DFT results

Crystal, System, Functional, Remark, Result
a-SiO_x with x = 1.5 (simulation cell: Si44O66), "reaction Si-Si + NH3 → Si-NH2 + H-Si of one molecule with one Si-Si bond, at one 2.42 Å bond picked for a low transition state, with the attacked Si bonded to 2 O and 2 Si, and the leaving Si to 2 O and 2 Si at angles of 102°, 111° and 117° to the bond, with the molecule beside it, before it reacts", r2SCAN+rVV10, the glass is a bond-switching model, Si···Si separation between the attacked centre and the departing atom 2.44 Å; r(Si_attacked–N_molecule) 2.06 Å; separation between the incoming molecule's N and the transferred H 1.02 Å; d(Si_leaving–H_transferred) 3.06 Å
amorphous hydrogenated silicon carbide (a-SiC:H) containing 42 at.% hydrogen (Si40C44H60 model), "reaction Si-Si + HCl → Si-Cl + H-Si of one molecule with one Si-Si bond, at one 2.4 Å bond picked as typical, with the attacked Si bonded to 1 H, 1 C and 2 Si, and the leaving Si to 3 C and 1 Si at angles of 89°, 111° and 119° to the bond, in the product", r2SCAN+rVV10, the glass is a bond-switching model, Si···Si separation between the attacked centre and the departing atom 3.46 Å; r(Si_attacked–Cl_molecule) 2.09 Å; separation between the incoming molecule's Cl and the transferred H 2.60 Å; d(Si_leaving–H_transferred) 1.50 Å